crystal & symmetry & case & functional & result \\
\hline
orthorhombic BeBrCl & Ima2 & 1/1 superlattice & r²SCAN+rVV10 & shear modulus (Hill average) 8.12 GPa; Young's modulus (Hill average) 20.16 GPa; Poisson's ratio (Hill average) 0.241 \\
monoclinic Co$_2$AgZn & C2/m & - & PET-OMat-S (machine-learned potential) & shear modulus (Hill average) 42.30 GPa; Young's modulus (Hill average) 114.5 GPa; highest zone-centre vibration of the computed cell 240.9 cm⁻¹ \\
Sc2ZrAs2SeS & Pmmm & 1 + 1 superlattice & MACE-MPA-0 (machine-learned potential) & shear modulus (Hill average) 46.85 GPa; Young's modulus (Hill average) 117.1 GPa; highest zone-centre vibration of the computed cell 264.2 cm⁻¹; Poisson's ratio (Hill average) 0.249; longitudinal speed of sound in a polycrystal 5.430 km/s; transverse speed of sound in a polycrystal 3.138 km/s \\
MnFe2Co & P-6m2 & - & PET-OMat-S (machine-learned potential) & shear modulus (Hill average) 127.2 GPa; Young's modulus (Hill average) 314.3 GPa; elastic constant C11 368.1 GPa; elastic constant C12 98.85 GPa; elastic constant C13 106.7 GPa; elastic constant C33 427.7 GPa \\